Computed values

Within r2SCAN ΔSCF, a Zn atom (neighbours O at 1.89, 1.93, 1.94 and 2.19 Å; nearest metal Ga at 2.77 Å; 2.83 Å from the defect) at an O vacancy (charge +2; the missing O was bonded to 1 In, 2 Ga and 1 Zn; nearest metals Ga at 2.1 Å, Ga at 2.2 Å, In at 2.5 Å, Zn at 2.8 Å and Ga at 3.7 Å) in amorphous InGaZnO4 of low density (5.53 g/cm³) (remark: not checked against measurements; a learned potential made the glass; without the cell's charged background, about 0.2 eV higher per unit of positive charge) is found to have a core-level Zn 2p binding-energy shift (relative to its element's mean in the defect-free film) of 0.61 eV.